First-principles data

compound	space group	system	functional	remark	result
tetragonal Cs₂PtHgBr₆ (100)	I4/mmm, tetragonal	film 11.7 angstroms in thickness	hybrid DFT (HSE06)	-	calculated Eg (direct) 2.144 eV
monoclinic CoNi₂Cu₅	Pm, monoclinic	-	hybrid DFT (HSE06)	-	density of states N(E) averaged over approximately EF ± 0.4 eV 0.260 states/eV per atom; spin polarization ratio near the Fermi energy -18.22 %; largest local spin magnetic moment μ_spin 2.186 μ_B
AgHS	Aem2	-	HSE06+D3	-	calculated Eg (direct) 3.600 eV
orthorhombic Pb₈SSe₆Te	Cmmm, orthorhombic	-	DFT (PBEsol)	-	calculated energy gap between occupied and unoccupied states 0.127 eV
trigonal LiTl₂TiCl₆ (101̄0)	P3̄m1, trigonal	film 11.9 angstroms in thickness	MS-PBEl	-	net magnetic moment μ 0.10 μ_B/atom
orthorhombic Cs₃AgF₄ (100)	Immm, orthorhombic	film 8.1 angstroms in thickness	DFT (PBEsol)	-	electron affinity (EA) 1.18 eV
ZrTiSnS6	P3m1	Sc substituting for Ti, 1 in 4	rVV10	doubtful: the moment doesn't fit the electron count, so bands are partly filled on this k-mesh	total magnetic moment per cell 0.831 μ_B; largest local spin magnetic moment μ_spin 0.082 μ_B
Heusler FeCo₂Ge	Fm3̄m, cubic	Bi atom occupying a Co lattice site, sublattice concentration 1/16	DFT (r2SCAN)	-	a 5.821 angstrom; avg. dopant–NN distance (8 neighbors) 2.710 angstrom; volumetric strain based on volume per atom 6.302 %
HfSnPtS6	Cm	-	rev-vdW-DF2	-	hole conductivity effective mass (directional harmonic mean) 0.741 m_0; energy relative to the composition-weighted average of Sn₂PtS₆ and Hf₂PtS₆ in their C2/m forms 14.16 meV/atom
orthorhombic Ag₃SiTe₄ (010)	Pmn2₁, orthorhombic	film 7.6 angstroms in thickness	hybrid DFT (HSE06)	-	calculated Eg 0.00 eV
orthorhombic In₄GaAlAs₆	C222, orthorhombic	-	DFT (PBEsol)	doubtful: it relaxed to a cell whose proportions differ from the given one's by over 8%	calculated energy gap between occupied and unoccupied states 0.000 eV
Li2Bi2SeS	Pm	-	DFT (r2SCAN)	-	density ρ 5.757 g/cm^3; average nearest-neighbour interatomic distance 2.553 angstrom; average distance d_avg from S to the 5 nearest atoms 2.524 angstrom; average distance d_avg from Se to the 5 nearest atoms 2.602 angstrom
NiHfAs2	Pnma	(001) surface, 13.0 Å film	hybrid DFT (HSE06)	-	density of states N(E) averaged over approximately EF ± 0.2 eV 0.325 states/eV per atom
tetragonal SrLaCo₂O₅	P4/mmm, tetragonal	-	HSE03	-	calculated Eg 0.00 eV
tetragonal CuAl₄	I4/mmm, tetragonal	neutral Al on the Cu site, 25-site supercell	DFT (r2SCAN)	doubtful: the k-mesh, or the interpolation on it, may be too coarse	density of states N(E) averaged over approximately EF ± 0.4 eV 0.315 states/eV per atom
zinc-blende gallium(III) antimonide	F4̄3m, cubic	Na atom occupying a Ga lattice site, sublattice concentration 1/16	DFT-LDA	doubtful: the moment doesn't fit the electron count, so bands are partly filled on this k-mesh	total magnetic moment per cell 0.888 μ_B; largest local spin magnetic moment μ_spin 0.111 μ_B